At the HISS level, interstitial O in amorphous InGaZnO4 (cooling rate of 270 × 10¹² K/s) (site where it relaxes to a peroxide ion in the 0 charge state, with one O coordinated to Zn at 1.91 and 1.98 Å and the other to Ga at 1.91 Å and Zn at 2.16 Å) (remark: a learned potential made the glass; not checked against measurements, and a related check on crystals missed; a single hole may be bound too weakly; one site in one model) shows a transition level ε(0/−) measured down from the CBM of 1.15 eV, a transition level ε(−/2−) measured down from the CBM of 1.86 eV, a transition level ε(0/−) measured from the VBM of 2.42 eV and a transition level ε(−/2−) measured from the VBM of 1.71 eV.